Computed values

Task: estimate the DFT-HSE06 result for KGdN2H2 [R-3m] (remark: the magnetic order is undecided).
Answer: max. atomic moment 6.93 Bohr magnetons, spontaneous magnetization 0.00 T and magnetic energy difference ΔE = E_other − EFM (lowest-energy other order) -1 meV per magnetic atom

Task: estimate the DFT-r2SCAN result for rhombohedral Zn2Rh3O8 [R-3m].
Answer: max. atomic moment 0.40 Bohr magnetons, spontaneous magnetization 0.00 T and magnetic energy difference ΔE = E_other − EFM (lowest-energy other order) -14 meV per magnetic atom

Q: What does r2SCAN+rVV10 give for rhombohedral GaTi4Se8I [R3m] (remark: the magnetic order is undecided)?
A: The max. atomic moment is 0.52 Bohr magnetons, the spontaneous magnetization is 0.05 T, the Fermi-level spin polarization magnitude is 96 % and the magnetic energy difference ΔE = E_other − EFM (lowest-energy other order) is 0.0 meV per magnetic atom.

Q: What does r2SCAN+U give for triclinic MnAlO3 [P-1]?
A: The max. atomic moment is 3.28 Bohr magnetons, the spontaneous magnetization is 0.00 T and the magnetic energy difference ΔE = E_other − EFM (lowest-energy other order) is -40 meV per magnetic atom.

Q: What does DFT-r2SCAN give for tetragonal BaGdCo3B3F [P4/nmm] (remark: the magnetic order is undecided)?
A: The max. atomic moment is 7.05 Bohr magnetons, the spontaneous magnetization is 0.68 T, the Fermi-level spin polarization magnitude is 0.00 % and the magnetic energy difference ΔE = E_other − EFM (lowest-energy other order) is 1 meV per magnetic atom.

Q: What does DFT-r2SCAN give for tetragonal NaSr11B4N12 [P4/mmm] (remark: the magnetic order is undecided)?
A: The max. atomic moment is 0.25 Bohr magnetons, the spontaneous magnetization is 0.02 T, the Fermi-level spin polarization magnitude is 99 % and the magnetic energy difference ΔE = E_other − EFM (lowest-energy other order) is 0.0 meV per magnetic atom.

Task: estimate the DFT-r2SCAN result for CrB-type YCo.
Answer: max. atomic moment 1.48 Bohr magnetons, spontaneous magnetization 0.00 T, Fermi-level spin polarization magnitude 0.00 % and magnetic energy difference ΔE = E_other − EFM (lowest-energy other order) -65 meV per magnetic atom
Measurements on YCo (amorphous) find a saturation moment per atom of 0.3 μB (film, 4.2 K).

Task: estimate the DFT-r2SCAN result for hexagonal MnFeSi [P-62m].
Answer: max. atomic moment 3.16 Bohr magnetons, spontaneous magnetization 1.60 T, Fermi-level spin polarization magnitude 55 % and magnetic energy difference ΔE = E_other − EFM (lowest-energy other order) 74 meV per magnetic atom

Task: estimate the r2SCAN+U result for tetragonal NaCa6O6(O2) [P4/nmm] (remark: the magnetic order is undecided).
Answer: max. atomic moment 0.42 Bohr magnetons, spontaneous magnetization 0.06 T, Fermi-level spin polarization magnitude 100 % and magnetic energy difference ΔE = E_other − EFM (lowest-energy other order) 0.0 meV per magnetic atom

Task: estimate the r2SCAN+U result for triclinic MnTi3O6 [P1] (remark: the magnetic order is undecided).
Answer: max. atomic moment 4.09 Bohr magnetons and spontaneous magnetization 0.32 T

Task: estimate the r2SCAN+U result for triclinic CsCu3Co4Mn2O12 [P-1] (remark: the magnetic order is undecided).
Answer: max. atomic moment 2.63 Bohr magnetons, spontaneous magnetization 0.26 T and magnetic energy difference ΔE = E_other − EFM (lowest-energy other order) 0.0 meV per magnetic atom

Task: estimate the DFT-r2SCAN result for tetragonal VP2 [I4/mcm].
Answer: max. atomic moment 1.07 Bohr magnetons, spontaneous magnetization 0.00 T, Fermi-level spin polarization magnitude 0.00 % and magnetic energy difference ΔE = E_other − EFM (lowest-energy other order) -98 meV per magnetic atom